Computed values

formula; case; functional; remark; mean F-Cu ICOHP (added F bonded to 2 Cu) [eV]; mean F-Cu bond order ICOBI (added F bonded to 2 Cu)
initially bare Cu(100), after adsorbing 7.9 F per nm²; 1.01 nm² cell; r²SCAN+rVV10; from a provisional projection; -1.69; 0.18